crystal  space group  method  bulk modulus B0 [GPa]
Mg₂Pd₃  C2/m  DFT (r2SCAN)  119
NaBiMnCl₆  P3̄1c  r²SCAN+U+rVV10  26
La2Zn3InGa4  P-4m2  DFT (r2SCAN)  76
C₆H₄BF₃N₂Se  P1̄  r²SCAN+rVV10  15
BaAuIn2Sn  I4mm  DFT (r2SCAN)  52
PdAu₂F₈  P2₁/c  DFT (r2SCAN)  28
VCrP₄  Cm  DFT (r2SCAN)  161
Ti4Co2In5  P2/m  DFT (r2SCAN)  103